Simulation summary

Compound & Case & Functional & Remark & Reaction barrier measured from the adsorbed reactant [eV] \\
\hline
reaction Ru(Me-amd)2* → Ru(CH3NC(CH3)NCH2)(Me-amd)* + H* on Ru(10-15) & Me-amd: N,N'-dimethylacetamidinate & optB88-vdW//rev-vdW-DF2 & the same calculation in rev-vdW-DF2 missed its lab check; the barrier may be far too high, as the path may not begin at the reactant's lowest pose & 0.91 \\
elementary step SiH$_4$* → SiH$_3$* + H* on F-covered Ir(211) with 14.6 preadsorbed F atoms per nm² & supercell area of 1.09 nm² & optB88-vdW//rev-vdW-DF2 & the same calculation in rev-vdW-DF2 missed its lab check on clean surfaces' barriers; the layer rearranges into a lower form than its reference; it may split as it lands; the layer has a lower arrangement that the search missed; counts from the reactant's rearranged layer; the top may be too high, as its layer is in a higher form than the reactant's; the barrier may be too low, as DFT didn't follow the whole path & 0.98 \\